r2SCAN+rVV10 run on KClO2 (space group Cmcm) finished: computed smallest direct band-gap energy Eg,dir = 3.33 eV
a calculation of effective masses (r2SCAN on HSE06+D3's structure, without spin-orbit coupling) run on alpha-ZrNCl (space group Pmmn) (remark: or more) finished: maximum directional electron effective mass = 50 m_e